Computed values

[WC] Ba3Pd2Ga2(100) surface [Immm], 10.9 Å thick film (remark: doubtful: it includes the strain energy of another functional's geometry): surface energy = 0.78 J/m2
[HSE06] CdSn4Te5(110) surface [I4], 13.9 Å thick film (remark: doubtful: it includes the strain energy of another functional's geometry): surface energy = 0.19 J/m2
[PET-OMAD-S (machine-learned potential)] LaAu2Ag2 [I4/mmm], (100) surface, 8.0 Å film: surface energy = 1.07 J/m2
[r2SCAN] ordered ZrSb0.5As0.25P0.25(11-20) surface [P-3m1], 5.7 Å thick film (remark: doubtful: it includes the strain energy of another functional's geometry): surface energy = 1.49 J/m2
[r2SCAN+SOC] Ca5Zn4Ga(101) surface [P4/mmm], 10.6 Å thick film (remark: doubtful: it includes the strain energy of another functional's geometry): surface energy = 0.91 J/m2
[PBEsol] RbNiInCl6(11-20) surface [P312], 6.3 Å thick film: surface energy = 0.18 J/m2
[r2SCAN] Y2ZnAl(110) surface [P4/mmm], 7.5 Å thick film: surface energy = 1.18 J/m2
[TM] ordered GaP0.4As0.4Sb0.2(100) surface [C2], 17.9 Å thick film (remark: doubtful: it includes the strain energy of another functional's geometry): surface energy = 1.03 J/m2
[r2SCAN] MgNb2S4(100) surface [Pnnm], 11.5 Å thick film: surface energy = 1.59 J/m2
[PBEsol] Co4GaSe8 [F-43m], (001) surface, 5.0 Å film: surface energy = 0.32 J/m2
[PET-MAD-S 1.6 (machine-learned potential)] CaYSe2F(100) surface [P4/nmm], 4.0 Å thick film: surface energy = 0.54 J/m2
[PBEsol] BaPdSbO6(11-20) surface [P312], 7.9 Å thick film: surface energy = 1.09 J/m2
[HISS] FeIr2Pd(11-20) surface [R3m], 5.4 Å thick film (remark: doubtful: it includes the strain energy of another functional's geometry): surface energy = 2.34 J/m2
[PBEsol] calcium hexafluorotitanate(001) surface [Fm-3m], 12.3 Å thick film: surface energy = 0.29 J/m2
[HSE12s] Rh4Cu(10-11) surface [R-3m], 4.6 Å thick film (remark: doubtful: it includes the strain energy of another functional's geometry): surface energy = 2.35 J/m2
[PET-OMAD-S (machine-learned potential)] ordered Mg0.4Cd0.6Te(100) surface [C2], 20.4 Å thick film: surface energy = 0.52 J/m2
[WC] Pb3SnSe3Te(110) surface [P4mm], 12.6 Å thick film (remark: doubtful: it includes the strain energy of another functional's geometry): surface energy = 0.29 J/m2
[HSE06] WMo2Al8 [C2/m], (100) surface, 13.5 Å film (remark: doubtful: it includes the strain energy of another functional's geometry): surface energy = 2.57 J/m2
[r2SCAN] BaPdGa [P213], (110) surface, 9.6 Å film: surface energy = 0.68 J/m2
[HSE12s] SrIr2SnSb(100) surface [P4/nmm], 4.4 Å thick film (remark: doubtful: it includes the strain energy of another functional's geometry): surface energy = 0.93 J/m2
[HSE12s] Nb2CSb(11-20) surface [R-3m], 9.8 Å thick film (remark: doubtful: it includes the strain energy of another functional's geometry): surface energy = 2.06 J/m2
[BLYP] AgCu8(0001) surface [R-3], 12.5 Å thick film (remark: doubtful: it includes the strain energy of another functional's geometry): surface energy = 1.19 J/m2
[PET-OMAD-S (machine-learned potential)] La2IrPd(110) surface [P4/mmm], 5.0 Å thick film: surface energy = 0.72 J/m2
[optPBE-vdW] LaYGa2 [P4/mmm], (110) surface, 5.1 Å film (remark: doubtful: it includes the strain energy of another functional's geometry): surface energy = 1.00 J/m2